First-principles data

crystal & case & functional & remark & result \\
\hline
gaseous CHFI & name: fluoroiodomethyl radical & CCSD(T)//ωB97X-D3(BJ) & - & adiabatic ionisation potential (AIP) 8.06 eV \\
gaseous TaCl3(OSiMe3) & name: trichloro(trimethylsiloxo)tantalum & ωB97M-V//ωB97X-D3(BJ) & not checked against measurements & adiabatic ionisation potential (AIP) 6.23 eV \\
gaseous CF2I & name: difluoroiodomethyl radical & B2GP-PLYP-D3(BJ)//ωB97X-D3(BJ) & - & adiabatic ionisation potential (AIP) 8.08 eV \\
gaseous TiClI & name: chloroiodotitanium & CCSD(T)//ωB97X-D3(BJ) & not checked against measurements & adiabatic ionisation potential (AIP) 7.93 eV \\
gaseous AlF2 & name: aluminium difluoride & B2GP-PLYP-D3(BJ)//ωB97X-D3(BJ) & - & adiabatic ionisation potential (AIP) 8.67 eV \\
gaseous RuMeCl2 & name: dichloro(methyl)ruthenium & B2GP-PLYP-D3(BJ)//ωB97X-D3(BJ) & not checked against measurements; a ground state's spin is unsure & adiabatic ionisation potential (AIP) 9.01 eV \\
gaseous BH2(NHMe) & name: (methylamino)borane & r2SCAN-D4//ωB97X-D3(BJ) & not checked against measurements & adiabatic ionisation potential (AIP) 9.49 eV \\
gaseous CClBr3 & name: tribromochloromethane & PBE0-D3(BJ)//ωB97X-D3(BJ) & not checked against measurements; the ion is at best metastable & adiabatic ionisation energy to the rearranged cation 9.92 eV \\
gaseous ReH3 & name: rhenium trihydride & CCSD(T)//ωB97X-D3(BJ) & not checked against measurements; a ground state's spin is unsure & adiabatic ionisation potential (AIP) 7.72 eV; vertical first electron affinity 1.42 eV \\
gaseous (CH3)2SiNH & - & ωB97M-V//ωB97X-D3(BJ) & not checked against measurements & adiabatic ionisation potential (AIP) 8.23 eV \\
gaseous NiCpH & name: (cyclopentadienyl)hydridonickel & ωB97M-V//ωB97X-D3(BJ) & not checked against measurements & adiabatic ionisation energy to the rearranged cation 6.96 eV; first VDE of the corresponding monoanion 1.56 eV \\
gaseous C3F3 & name: trifluoropropargyl radical & r2SCAN-D4//ωB97X-D3(BJ) & - & adiabatic ionisation potential (AIP) 8.19 eV \\
gaseous TiF3 & name: titanium trifluoride & CCSD(T)//ωB97X-D3(BJ) & not checked against measurements & adiabatic ionisation potential (AIP) 9.40 eV; vertical first electron affinity 0.98 eV \\
gaseous ZrF & name: zirconium monofluoride & ωB97M-V//ωB97X-D3(BJ) & not checked against measurements; a ground state's spin is unsure & adiabatic ionisation potential (AIP) 6.77 eV; vertical first electron affinity 0.71 eV; adiabatic electron affinity (AEA) 0.78 eV \\
gaseous AsCl2(NEt2) & name: dichloro(diethylamino)arsine & B2GP-PLYP-D3(BJ)//ωB97X-D3(BJ) & not checked against measurements; the ion is at best metastable & adiabatic ionisation potential (AIP) 8.22 eV \\
gaseous AsMePh & name: methyl(phenyl)arsenic & ωB97M-V//ωB97X-D3(BJ) & not checked against measurements & adiabatic ionisation potential (AIP) 7.20 eV \\
gaseous IrO4 & name: iridium tetroxide & r2SCAN-D4//ωB97X-D3(BJ) & not checked against measurements & adiabatic ionisation potential (AIP) 9.87 eV; vertical first electron affinity 2.77 eV; adiabatic electron affinity (AEA) 3.19 eV; first VDE of the corresponding monoanion 3.27 eV \\
gaseous MoCl4(NEt2) & name: tetrachloro(diethylamido)molybdenum & ωB97M-V//ωB97X-D3(BJ) & not checked against measurements; far from the other functionals; the ion is at best metastable & adiabatic ionisation potential (AIP) 8.43 eV \\
gaseous AlMe(NMe2)2 & name: bis(dimethylamido)(methyl)aluminium & B2GP-PLYP-D3(BJ)//ωB97X-D3(BJ) & not checked against measurements & adiabatic ionisation potential (AIP) 7.52 eV \\
gaseous Se(OH)(OiPr) & name: hydroxo(isopropoxo)selenium & r2SCAN-D4//ωB97X-D3(BJ) & not checked against measurements; the ion is at best metastable & adiabatic ionisation potential (AIP) 8.00 eV \\
gaseous VI & name: vanadium monoiodide & ωB97M-V//ωB97X-D3(BJ) & not checked against measurements & adiabatic ionisation potential (AIP) 7.30 eV \\
gaseous MgClI & name: chloroiodomagnesium & CCSD(T)//ωB97X-D3(BJ) & not checked against measurements & adiabatic ionisation potential (AIP) 9.65 eV; vertical first electron affinity 0.51 eV; adiabatic electron affinity (AEA) 1.18 eV; first VDE of the corresponding monoanion 1.90 eV \\
gaseous S(O)H2 & name: dihydridooxosulfur & CCSD(T)//ωB97X-D3(BJ) & not checked against measurements & adiabatic ionisation potential (AIP) 10.07 eV; electron affinity (adiabatic, anion in loosely held pieces) 0.82 eV; anion vertical detachment energy (anion consists of loosely bound fragments) 3.06 eV \\
gaseous Si(GeH3)Cl3 & name: trichloro(germyl)silane & r2SCAN-D4//ωB97X-D3(BJ) & not checked against measurements & adiabatic ionisation potential (AIP) 9.38 eV; adiabatic electron affinity (AEA) 0.80 eV; first VDE of the corresponding monoanion 2.82 eV \\
gaseous RuCl2(CO)2 & name: dicarbonyldichlororuthenium & CCSD(T)//ωB97X-D3(BJ) & not checked against measurements; a ground state's spin is unsure & adiabatic ionisation potential (AIP) 9.44 eV \\
gaseous W(CO)(NO) & name: carbonyl(nitrosyl)tungsten & PBE0-D3(BJ)//ωB97X-D3(BJ) & not checked against measurements; a ground state's spin is unsure & adiabatic ionisation potential (AIP) 7.41 eV \\
gaseous c-C3F6O & name: hexafluoropropylene oxide & CCSD(T)//ωB97X-D3(BJ) & not checked against measurements & adiabatic ionisation energy to the rearranged cation 10.78 eV; adiabatic electron affinity including structural rearrangement of the anion 1.77 eV; VDE of the rearranged anion 5.24 eV \\
gaseous OsCp & name: (cyclopentadienyl)osmium & PBE0-D3(BJ)//ωB97X-D3(BJ) & not checked against measurements; a structure keeps a stray imaginary mode & adiabatic ionisation potential (AIP) 6.13 eV; vertical first electron affinity 0.69 eV \\
gaseous SnCl2(OEt) & name: dichloro(ethoxo)tin & ωB97M-V//ωB97X-D3(BJ) & not checked against measurements; the ion is at best metastable & adiabatic ionisation potential (AIP) 8.21 eV \\
gaseous AgF2 & name: silver difluoride & PBE0-D3(BJ)//ωB97X-D3(BJ) & not checked against measurements; a ground state's spin is unsure & adiabatic ionisation potential (AIP) 12.27 eV \\
gaseous MoO(OtBu) & name: (tert-butoxo)oxomolybdenum & ωB97M-V//ωB97X-D3(BJ) & not checked against measurements & adiabatic ionisation potential (AIP) 7.40 eV \\
gaseous CFBr3 & name: tribromofluoromethane & ωB97M-V//ωB97X-D3(BJ) & not checked against measurements & adiabatic ionisation energy to the rearranged cation 10.29 eV; vertical first electron affinity 0.24 eV; adiabatic electron affinity (AEA) 1.32 eV; first VDE of the corresponding monoanion 2.90 eV \\